Simulation summary

[r2SCAN] tetragonal YSc₂AgO [No. 123]: ρ × λ (worst axis) = 23.4 ×10⁻¹⁶ Ω m²
[r²SCAN+rVV10] monoclinic CsKVS₃ [No. 12]: average volume of cesium atoms by Bader partitioning = 37.6 Å3, average volume of potassium atoms by Bader partitioning = 22.1 Å3, average volume of vanadium atoms by Bader partitioning = 10.4 Å3, average volume of sulfur atoms by Bader partitioning = 35.9 Å3
[r²SCAN+rVV10] monoclinic SrCuScTe₃ [No. 11]: b-axis electron effective mass = 0.30 m0, electron effective mass along [100] = 0.46 m0, effective electron mass along c* = 31 m0
[r²SCAN+rVV10] cubic Cs₂ZnSnCl₆ [No. 225]: closest Zn–Cl contact distance = 2.46 Å, closest Sn–Cl contact distance = 2.77 Å, closest Cs–Cl contact distance = 3.70 Å
[r2SCAN] orthorhombic Ca₃Mg₂In [No. 65] (remark: metallic, and in good metals electrons carry most of the heat): bulk modulus divided by modulus of rigidity = 1.62, compressional wave velocity = 4.57 km s⁻¹, transverse wave speed c_T = 2.66 km s⁻¹, average sound velocity = 2.95 km s⁻¹, θ_D = 282 K, minimum lattice thermal conductivity = 0.57 W/m-K
[r²SCAN+U] triclinic Li₇FeO₅F [No. 1]: closest Fe–O contact distance = 1.75 Å, closest Li–O contact distance = 1.84 Å, closest Li–F contact distance = 1.94 Å
[r²SCAN+U] monoclinic Mn₆O₇F₅ [No. 5]: T_N = 147 K, MFA critical temperature T_c = 234 K, Weiss temperature θ_W = 61 K, bandwidth of the spin-wave dispersion = 68 meV, spin-wave velocity v_sw (maximum) = 3.7 km s⁻¹, minimum spin-wave velocity = 2.7 km s⁻¹
[r2SCAN] tetragonal Y₂TiIr₄P₃ [No. 115]: bare conduction-electron plasma energy E_p = 2.14 eV, smallest eigenvalue of the unscreened plasma frequency tensor = 2.01 eV, lowest plasmon excitation energy = 19.64 eV, fraction of incident sunlight absorbed by an opaque specimen = 56 %, T_vis of a 10 nm film = 30 %, spectral width of the indefinite-permittivity range = 0.00 eV
[r2SCAN] orthorhombic Ti₂NbMo [No. 63]: ρ × λ (worst axis) = 8.99 ×10⁻¹⁶ Ω m²
[r2SCAN] triclinic KLi₂PbF₈ [No. 2]: absolute value of the nuclear quadrupole coupling constant of lithium = 0.161 MHz, Li NQR frequency ν_NQR (highest line) = 0.081 MHz, V_zz at the Pb nucleus = -8.91 ×10²¹ V/m², η_Q(Pb) = 0.66
[r2SCAN] orthorhombic Mn₂Rh₃Si [No. 65]: average volume of manganese atoms by Bader partitioning = 10.3 Å3, average volume of rhodium atoms by Bader partitioning = 16.7 Å3, average volume of silicon atoms by Bader partitioning = 10.5 Å3
[r²SCAN+rVV10] LiTl4Pa3Se8 [R-3m]: thallium 6s density of states at the Fermi energy per eV per thallium atom = 0.002, thallium 6p density of states at the Fermi energy per eV per thallium atom = 0.047, protactinium 6d density of states at the Fermi energy per eV per protactinium atom = 0.42, protactinium 5f density of states at the Fermi energy per eV per protactinium atom = 1.14, selenium 4p density of states at the Fermi energy per eV per selenium atom = 0.034